DFT results

1. BeTe2Zn (Pmn21), interstitial Be (Be_{i}), in the growth that favours it most: r2SCAN+rVV10 with HSE06 band edges formation energy for E_F in the middle of the band gap 2.53 eV